Computed values

Compound	Case	Functional	Remark	Adsorption energy (negative if bound) [eV]
Zr(NMe2)4 adsorbed on bare β-Si3N4(0001)	0.67 intact molecules per nm²	RPBE-D3//r²SCAN+rVV10	not checked against measurements; partly dissociated, with a bond stretched by over 18%; the surface is metastable, as it has a lower form	-7.56